With r2SCAN+rVV10, we obtain for C22H16F6O2S2 in P-1, no. 2 a hull distance of 257 meV per atom, an atomization energy per atom of 5.02 eV atom⁻¹ and a density of 1.65 g cm⁻³. Calculations on Ag2SrTeSe4 in Imma, no. 74 with r2SCAN+rVV10 yield a V_zz(Sr) of -1.03 ×10²¹ V/m², a η of the EFG at Sr of 0.69, a Sr NQCC (absolute value) of 7.58 MHz, a Sr NQR frequency ν_NQR (highest line) of 1.21 MHz, a V_zz(Te) of -4.41 ×10²¹ V/m² and a η of the EFG at Te of 0.29.